First-principles data

HfO2 (space group Pca21), Si on Hf's site next to Ti on Hf's site, charge -3, spin 3/2, about C1 symmetry, nucleus: O with 1 Si at 1.68 Å and 2 Hf at 2.17 to 2.22 Å, 3.65 Å from the atom with the most spin
functional: r2SCAN on HSE06 geometries
remark: a state with opposed spins is lower; the ground state is unsure; the electron may be partly the host's own
∫(ρ↑ − ρ↓) dV over the atom's Voronoi cell: 0.064 electrons